Simulation summary

Q: What does EAM (force field) give for tetragonal AlPt6Zr in P4/mmm, no. 123 (remark: without LO-TO splitting)?
A: The highest phonon wavenumber at q = 0 (without LO–TO splitting) is 258 1/cm.

Task: estimate the LDA result for Fe7Ni2 in P-3m1 (+3.6% biaxial strain in the (0001) plane).
Answer: electronic density of states near the Fermi level (within about 0.2 eV) 1.120 states/eV per atom, electron spin polarization in an energy window around E_F -64.77 % and largest single-site spin moment (m_max) 2.666 μ_B